Computed values

Compound, Functional, Remark, Result
interstitial N₂ molecule in 5:1:3 amorphous In-Ga-Zn oxide (ratio In:Ga:Zn), HISS, a learned potential made the glass; not checked against measurements; a lower hop is often missed; one hop doesn't show how mobile it is, "standard deviation over sites beside voids of the lowest single-hop barrier (charge 0, N2 moves to another place) 0.86 eV"
interstitial H₂ molecule in 2:2:1 amorphous In-Ga-Zn oxide (ratio In:Ga:Zn), HISS, a learned potential made the glass; not checked against measurements, "standard deviation over sites beside voids of the lowest single-hop barrier (charge 0, H2 moves to another place) 0.11 eV"